At the HISS level, potassium at an interstitial site in alpha-quartz SiO2 (spin-polarized, total moment 0 μB at charge state +1 and 1 μB at charge state 0) (remark: one charge is never the lowest (negative U); one vibration describes it poorly; from an extrapolated curve; such values missed their lab check) shows a Huang Rhys factor (charge 0, from the geometry of charge +1) of 150.
According to DD-r2SCAN, F on O's site next to interstitial H in monoclinic HfO2 in P21/c (on the O site with 3 Hf neighbours at a mean 2.08 Å, net spin 1 μB at charge +1 and 0 μB at charge 0, in a metastable form at charge +1) (remark: one charge is never the lowest (negative U); one vibration describes it poorly; such values missed their lab check) has a Huang Rhys factor (charge +1, from the geometry of charge 0) of 50, an effective phonon energy (charge +1, along the +1/0 configuration coordinate) of 32 meV, a Huang Rhys factor (charge 0, from the geometry of charge +1) of 48, an effective phonon energy (charge 0, along the +1/0 configuration coordinate) of 47 meV and an emission width at 0 K (electron capture at charge +1) of 0.66 eV.